Rb2Se3 in Cmc21, (010) surface, ending in Se over 2 Se, from the bulk band edges by HSE06 → electron affinity 3.65 eV
CaMgGe2O6 in C2/c, (001) surface, ending in 2 O over O, from the bulk band edges by HSE06 → electron affinity 2.72 eV
Ta2MoO6(110) in C2/m, O termination above O and Ta, from the bulk band edges by r2SCAN → electron affinity 3.64 eV
gamma0-Li2ZnSiO4(010), LiZnO2 termination above SiO, from the bulk band edges by r2SCAN → electron affinity 2.19 eV
HfGeO4(110) in I4_1/a, O termination above O and HfGe, from the bulk band edges by HSE06 → electron affinity 2.51 eV
orthorhombic CsPbBr3(001), Br termination above Cs, from the bulk band edges by r2SCAN+rVV10 → electron affinity 2.86 eV
KLi3PbO4(114) in P-1, KLi3PbO4 termination above KLi3PbO4, from the bulk band edges by r2SCAN → electron affinity 3.42 eV
Y(SeO3)F(001) in P2_1/m, O termination above Se, from the bulk band edges by HSE06 → electron affinity 2.06 eV
SnB4S7 in Pmn21, (100) surface, ending in half a plane of SnS over BS2, from the bulk band edges by r2SCAN → electron affinity 3.03 eV
BaMnB2O5(100) in P2_1/c, O termination above Ba, from the bulk band edges by HSE06 → electron affinity -0.30 eV
K2AuBi(110) in Cmcm, K termination above Bi, from the bulk band edges by HSE06 → electron affinity 1.58 eV
LaSiBO5(10-10) in P3_1, O termination above O, LaSi (out of LaSiO) and O, from the bulk band edges by HSE06 → electron affinity 1.11 eV
C16H12MnN2O4(112) in P-1, H (out of CH) termination above O (out of OH2), N, a half-occupied layer of C, H, 2 H (out of OH2), C (out of CH) and C, from the bulk band edges by HSE06 → electron affinity 3.45 eV
BaCoOS(010) in Cmcm, S termination above Ba, from the bulk band edges by r2SCAN → electron affinity 3.41 eV
Sc2V4O9(010) in P2/c, 3 O termination above 4 O, from the bulk band edges by r2SCAN+U → electron affinity 4.21 eV
MgCdTe2 in Pmn21, (100) surface, ending in MgCdTe2 over MgCdTe2, from the bulk band edges by r2SCAN+rVV10 → electron affinity 3.73 eV
anapaite (Ca2Fe(PO4)2·4H2O), (100) surface plane, O termination above H, from the bulk band edges by r2SCAN+U → electron affinity 1.51 eV
ScAlO3 perovskite in Pnma, (121) surface, ending in O over 2 O, O and O, from the bulk band edges by r2SCAN → electron affinity 2.43 eV
Ca3Ir(CN)3(11-20) in P6_3/m, N (out of CN) termination above Ca (out of CaC), N, C (out of CaC), Ca, C (out of CN) and CaN, from the bulk band edges by HSE06 → electron affinity 2.06 eV
BaCu2SnSeS3(010) in P1, a half-occupied layer of Ba termination above Se, from the bulk band edges by HSE06 → electron affinity 2.15 eV
alpha-FeP4 in P21/c, (010) surface, ending in half a plane of Fe over 2 P, 2 P and Fe, from the bulk band edges by r2SCAN → electron affinity 4.16 eV
half-Heusler TaRuSb(100), a half-occupied layer of Ru termination above TaSb, from the bulk band edges by r2SCAN → electron affinity 3.51 eV
CoMnV4O12(011) in P1, 4 O termination above 2 V and 2 O, from the bulk band edges by HSE06 → electron affinity 5.77 eV
La2HfVN5 in Cmc21, (100) surface, ending in La2HfVN5 over La2HfVN5, from the bulk band edges by HSE06 → electron affinity 2.10 eV
C9H7BrCuN3O2(110) in P-1, CuH termination above H, from the bulk band edges by HSE06 → electron affinity 3.17 eV
SrO2(110) in I4/mmm, SrO2 termination above SrO2, from the bulk band edges by HSE06 → electron affinity -0.19 eV
antiperovskite Na3OCl(100), Na2O termination above NaCl, from the bulk band edges by r2SCAN → electron affinity 1.67 eV
Li3AuS2(121) in Ibam, a half-occupied layer of Au termination above Li, from the bulk band edges by r2SCAN → electron affinity 2.23 eV
NbSbF10(001) in P-1, F termination above F, from the bulk band edges by HSE06 → electron affinity 5.31 eV
CsP7(010) in Pbcm, P termination above 2 P, from the bulk band edges by HSE06 → electron affinity 3.15 eV
TbPS4(101) in I4_1/acd, 3 S termination above Tb2S2, from the bulk band edges by r2SCAN (remark: 4f levels left out) → electron affinity 3.66 eV
GaAlO3 in Pna21, (010) surface, ending in 2 O over Ga, from the bulk band edges by r2SCAN → electron affinity 3.94 eV